DFT results

We ran PBEsol (partly with r2SCAN force constants) + T-matrix and Boltzmann transport on Cr at the Zn position (Cr(Zn)) in ZnInGaO4 (indium gallium zinc oxide) (space group R3m) (ordered structure, charge state +2, 2 unpaired electrons, free-carrier scattering neglected, defect concentration 1 × 10²⁰ cm⁻³) (remark: the same calculation in r2SCAN missed its lab check on dopants that give free carriers; leaves out scattering by the defect's spin or reorientation; the real, disordered material conducts heat much less well) and found that its mean phonon-defect scattering rate from the mass change alone (0.5 THz) is 0.00023 ns⁻¹, its mean phonon-defect scattering rate from the mass change alone (1 THz) is 0.0040 ns⁻¹, its mean phonon-defect scattering rate from the mass change alone (1.5 THz) is 0.022 ns⁻¹, its mean phonon-defect scattering rate from the mass change alone (2 THz) is 0.096 ns⁻¹, its mean phonon-defect scattering rate from the mass change alone (3 THz) is 1.6 ns⁻¹ and its mean phonon-defect scattering rate from the mass change alone (4 THz) is 4.8 ns⁻¹.
When the reaction Ru(EtCp)2 → C14H17Ru* + H* (by C-H scission; Ru(EtCp)2 = bis(ethylcyclopentadienyl)ruthenium) on clean (0001) surface of cobalt (slab cell with a surface area of 0.84 nm²) is calculated with RPBE//r2SCAN+rVV10 (remark: r2SCAN+rVV10 missed its lab check on barriers; crowded by its periodic images; the saddle may be that of another motion), the transition-state energy (relative to the separated reactants) is 2.09 eV.
When gas-phase RuF(CO)3 fragmentation yielding RuF(CO)2 and CO is calculated with ωB97M-V//ωB97X-D3(BJ) (remark: not checked against measurements), the bond dissociation energy at 0 K is 1.05 eV.
We ran HSE06-D3(BJ)//r2SCAN+rVV10 on (cyclopentadienyl)tris(dimethylamido)hafnium adsorbed on a-Si3N4 with 4.3 NH2/nm² and 4.3 NH/nm² (slab cell with a surface area of 1.16 nm²) (remark: not checked against measurements; a lower, reacted state exists; one patch of a glass that a learned potential made; the slab has a lower form) and found that its molecular adsorption energy (negative if bound) is -1.22 eV.
When an O atom (of a hydroxyl; neighbours Zn at 2.12 Å (which has 4 O), Zn at 2.18 Å (4 O), In at 2.22 Å (5 O); H at 0.972 Å; 0.97 Å from the defect) at interstitial H (charge +1; as a hydroxyl; nearest metals Zn at 2.5 Å, Zn at 2.6 Å, In at 2.7 Å, In at 3.0 Å and Zn at 3.3 Å) in amorphous In-Ga-Zn oxide (In:Ga:Zn = 5:1:6) is calculated with LAK ΔSCF on r2SCAN geometries (remark: a learned potential made the glass; without the cell's charged background, about 0.2 eV higher per unit of positive charge), the core-level O 1s binding-energy shift (relative to its element's mean in the defect-free film) is 2.14 eV.
We ran HSE06 on r2SCAN geometries on a Zn atom (with a share of the trapped electrons; neighbours O at 1.87, 1.91 and 2.28 Å; nearest metal Ga at 2.51 Å; 1.9 Å from the defect) at an O vacancy holding one H (charge -1; as H on metal; the missing O was bonded to 2 Ga and 2 Zn; nearest metals Ga at 1.5 Å, Ga at 1.6 Å, Zn at 1.9 Å, Zn at 2.4 Å and Zn at 2.9 Å) in amorphous oxide of Ga and Zn in the atomic ratio 1:1 (remark: such values missed their lab check; a learned potential made the glass; metals trap two of the electrons, and in HSE06 such forms are almost never as stable as charge +1) and found that its quadrupole coupling C_Q of ⁶⁷Zn is 34.4 MHz and its field-gradient asymmetry η is 0.44.
When an O atom (bonded to 4 In at 2.10 to 2.43 Å) in a-InGaZnO (In:Ga:Zn = 10:1:1) (pristine structure from quench run 3) is calculated with HSE06 on r2SCAN geometries (remark: such values missed their lab check; a learned potential made the glass; the sign means little, as η is near 1), the quadrupole coupling C_Q of ¹⁷O is -2.76 MHz.
We ran LDA on r2SCAN+rVV10 geometries on an isolated slab with 8 metal-atom layers built from bulk ferroelectric Pca21 HfO2 in the (011) orientation (c-axis polarization, 2 H2O added to each side of the slab, in-plane cell area 37 Å²) (remark: not checked against measurements; sensitive to the arrangement of H) and found that its vacuum level at the polarization's positive face minus that at its negative face is -2.22 eV.
We ran r²SCAN on Ir (iridium) (space group Fm-3m) (relaxed (111)[11-2] shear, constant hydrostatic P = 8 GPa, stress and strain measured from the pressurized state) (remark: past the first instability in r2SCAN) and found that its true shear stress (at 12.2% shear strain) is 20.7 GPa, its true shear stress (at 14% shear strain) is 21.5 GPa, its true shear stress (at 15.2% shear strain) is 21.6 GPa, its true shear stress (at 17.5% shear strain) is 21.1 GPa and its true shear stress (at 21% shear strain) is 16.8 GPa.
When the unimolecular decomposition BeBr2⁻ → Br + BeBr⁻ in vacuum is calculated with ωB97M-V//ωB97X-D3(BJ) (remark: not checked against measurements), the dissociation energy at 0 K is 3.87 eV.
We ran transition-state theory on optB88-vdW//r2SCAN+rVV10 on tricarbonyl(trimethylenemethane)ruthenium adsorbed on a full inhibitor layer of iodoethane (bound by EtI → C2H5* + I*; 2.7 per nm²), less one molecule per cell, on clean (111) surface of copper (slab cell with a surface area of 1.48 nm²) (remark: not checked against measurements; with estimated vibrations) and found that its Arrhenius activation energy of molecular desorption (250 °C) is 0.72 eV, its log10 of the rate constant of molecular desorption in s⁻¹ (150 °C) is 8.9, its log10 of the rate constant of molecular desorption in s⁻¹ (250 °C) is 10.6 and its log10 of the rate constant of molecular desorption in s⁻¹ (350 °C) is 11.7.
When regular In-O bonding site near the all-amorphous interface of Al2O3 on InGaZnO4 (3.3 Å into the amorphous InGaZnO4 from interface 2, total charge 0, reaction: In-O + H2O → In-OH + H-O) is calculated with HISS (remark: one path at one site in one model; may include a change elsewhere in the stack; not checked against measurements), the forward barrier is 0.50 eV.
When one H2 molecule in amorphous Al2O3 (at one cell's bottleneck, in a ring of 5 Al and 5 O atoms, centred 1.77 Å from the nearest atom of the undisturbed glass, closest contact H to O 1.76 Å) is calculated with r2SCAN+rVV10 (remark: a learned potential made the glass), the length of the hop over the barrier is 3.5 Å, the largest net move of an atom of the glass in the hop over the barrier is 0.5 Å, the barrier of that single hop from its shallower side (at coarser settings) is 0.31 eV and the barrier of that single hop from its deeper side (at coarser settings) is 1.55 eV.
We ran r2SCAN+rVV10 on the reaction Mo(CO)6 → Mo(CO)5* + CO at a full inhibitor layer of HCOOH (bound by HCOOH + OH* → CHO2* + H2O; 4.1 per nm²), less one molecule per cell, on amorphous SiO2 with 4.1 OH per nm² (1.45 nm² cell) (remark: one patch of a glass that a learned potential made; the slab has a lower form) and found that its Bader charge of the reacting O atom at the transition state is -1.50 e, its Bader charge of the reacting Mo atom at the transition state is 1.42 e and its Bader charge of the reacting C atom at the transition state is 1.17 e.
We ran PBE0-D3(BJ)//ωB97X-D3(BJ) on the BBr⁺ + Br + 2e⁻ channel in electron ionization of gaseous BBr2 (remark: not checked against measurements) and found that its thermochemical threshold energy at 0 K is 12.55 eV.
We ran GGA-PBEsol on wurtzite AlN co-doped with Mg (16.7% of cation sites) and Zr (16.7% of cation sites) ((0001) epitaxial film, -1% biaxial strain, alloy modeled by one Al32Mg8Zr8N48 SQS) (remark: the same calculation in r2SCAN+rVV10 missed its lab check) and found that its electromechanical coupling kt² is 14.7 %.
We ran r2SCAN+rVV10//rev-vdW-DF2 on the reaction MoI2* + H* → MoI* + HI* on the Mo(111) surface (remark: this method puts whole depositions too far uphill) and found that its reaction energy (each species adsorbed separately) is 2.65 eV.
When the O atom (of those within 4 Å) whose 1s level changes most at interstitial H (charge -1) in a-InGaZnO (In:Ga:Zn = 3:1:2) is calculated with r²SCAN (remark: such values missed their lab check; a learned potential made the glass; some sites aren't minima in HSE06; some sites include a lasting rearrangement of the glass; most sites probably have a lower form), the size of the quadrupole coupling C_Q of ¹⁷O (mean over 22 sites) is 3.94 MHz, the size of the quadrupole coupling C_Q of ¹⁷O (lowest of 22 sites) is 1.50 MHz, the size of the quadrupole coupling C_Q of ¹⁷O (highest of 22 sites) is 6.33 MHz, the scatter (1σ) of the size of the quadrupole coupling C_Q of ¹⁷O (over 22 sites) is 1.19 MHz, the size of the quadrupole coupling C_Q of ¹⁷O (mean over the 7 sites where it's bonded to 2 In and 1 Ga) is 4.45 MHz and the size of the quadrupole coupling C_Q of ¹⁷O (mean over the 4 sites where it's bonded to 2 In and 1 Zn) is 4.95 MHz.
When Al(CH3)2Cl/NiAl(110) with mixed Al/Ni termination is calculated with rev-vdW-DF2, the zero-point energy change on adsorption is 0.01 eV, the net Bader charge on the adsorbate is -0.17 e, the work function change on adsorption (one adsorbate per 0.94 nm²) is 0.13 eV and the highest harmonic wavenumber of the adsorbate is 2993 cm-1.
When MoCl5 adsorbed on a full inhibitor layer of 1,3-dimethylimidazol-2-ylidene (bound by IMe → C5H7N2* + ½ H2; 3.4 per nm²), less one molecule per cell, on bare TiN(100) surface (1.78 nm² supercell, gas pressure 10 Pa) is calculated with transition-state theory on r2SCAN+rVV10 (remark: not checked against measurements; its electronic state is in doubt; with estimated vibrations), the log10 of the equilibrium fractional coverage by the intact molecule, ignoring reactions (400 °C) is 0.0.
We ran ωB97M-V//ωB97X-D3(BJ) on the gas-phase dissociative electron attachment e⁻ + nBuNH2 → CH3CH2CH2CH2NH⁻ + H (parent molecule: butylamine) (remark: not checked against measurements) and found that its thermochemical threshold energy at 0 K is 3.57 eV.
We ran DFT-LDA on rutile TiO2 ((001) thin film, in-plane strain 50% of that for lattice matching to MoO2, film space group I-4) (remark: not checked against measurements) and found that its strain energy relative to the stress-free cell is 56.1 meV per formula unit, its mean in-plane stress (positive if tensile) is 9.1 GPa and its imposed biaxial strain (positive if tensile) is 2.89 %.
When aqueous [Cu(C6H6NO6)(H2O)]²⁻ (trigonal bipyramidal, singlet, ligand bound by 1 amine N and 3 carboxyl O; ligand, in any protonation state: nitrilotriacetate) is calculated with ωB97M-V/SMD//B3LYP-D4 with 12 explicit outer waters, the total intrinsic atomic orbital charge on the outer waters is -0.64 e.
We ran HSE on tetragonal (P42/nmc) HfO2 with Ga on 12.5% of the cation sites and Nb on 12.5% of the cation sites (stress-free, one quasi-random Hf24Ga4Nb4O64 cell) (remark: not checked against measurements; the tetragonal cell is distorted, and is tetragonal only on average) and found that its shortest edge of the pseudocubic cell is 5.009 Å, its middle edge of the pseudocubic cell is 5.032 Å and its longest edge of the pseudocubic cell is 5.317 Å.